formula	space group	case	method	remark	result
InAlP2 (P-4m2) containing 1.4×10²¹ Mg atoms/cm³ in place of 12.5% of the Al atoms	-	ordered alloy, neutral dopants in a periodic supercell, undoped r2SCAN lattice parameters, without SOC	HSE06 on r2SCAN geometries	not checked against measurements	band velocity at EF normalised to the undoped value after correction for band folding by the dopant array 0.97; band-unfolding weight on the Fermi surface 82 %; fraction of the band's weight on magnesium at the Fermi surface 0.9 %; replaced-atom character of the undoped band at the Fermi surface 0.7 %
ZrSiO4	I4_1/amd	H_i–Y_Zr pair, charge -1, spin 1/2, about C1 symmetry, nucleus: O with 1 Si at 1.61 Å and 2 Zr at 2.16 to 2.20 Å, 2.16 Å from the atom with the most spin	DD-PBE0 on HSE06 geometries	this charge is never the stable one; the sign means little, as η is near 1	electric quadrupole interaction constant eQV_zz/h of O-17 -2.77 MHz
atomic hydrogen adsorbed on the Al-terminated (100) surface of RuAl with 5.6 preadsorbed chlorine atoms per nm²	-	surface cell area 1.07 nm²	optB88-vdW//rev-vdW-DF2	the same calculation in rev-vdW-DF2 missed its lab check on clean surfaces; the search may have missed a lower arrangement of the layer	formation energy with H2(g) as the reference state -0.29 eV; change in adsorbate binding energy from the clean surface (positive = weakened, negative = strengthened) -0.04 eV
H-terminated Si0.5Ge0.5(100)-(2×1) (one H per dimer atom)	-	Al atom (in C2H6Al; bonded to 2 C, and to Si of the surface) of the adsorbed product of the step Si-H* + AlMe3 → Si-AlMe2* + CH4, adsorbate coverage of 0.82 per nm²	r2SCAN on r2SCAN+rVV10 geometries	one random arrangement of the alloy; the product may have lower forms	Bader atomic charge q(Al) in the electronic ground state 2.12 e; Bader atomic charge q(Al) in the core-hole final state, hole charge counted 1.39 e; adsorbate Bader electron gain in the core-hole state (overstates charge transfer) 1.20